DFT-PBEsol run on Ag3HfBr7 (space group Cm) finished: average distance from the Br site to its first coordination shell = 2.573 Å
r2SCAN+D3(BJ) run on Br2C4F6Te (space group C2/c, No. 15) finished: average distance from the Br site to its first coordination shell = 2.693 Å
DFT-HSE06 run on Br5RbZn2 (space group C2, No. 5) finished: average distance from the Br site to its first coordination shell = 2.429 Å